Crystal & Space group & System & Theory & Remark & Result \\
\hline
bixbyite indium oxide & Ia-3 & Sc_In center, C2 site of the In sublattice, no net charge, 1x10^20 defects per cm^3 & PBEsol (partly with r2SCAN force constants) + T-matrix and Boltzmann transport & the same calculation in r2SCAN missed its lab check & lattice thermal conductivity κL at 300 K in the mass-only approximation for defect scattering 12.4 W/(m·K); κL (300 K, defect IFC perturbation only) 12.7 W/(m·K) \\
SbHF⁺ + F + 2e⁻ channel in electron ionization of gaseous SbHF2 & - & - & CCSD(T)//ωB97X-D3(BJ) & not checked against measurements & thermochemical threshold Eth(0 K) 13.32 eV \\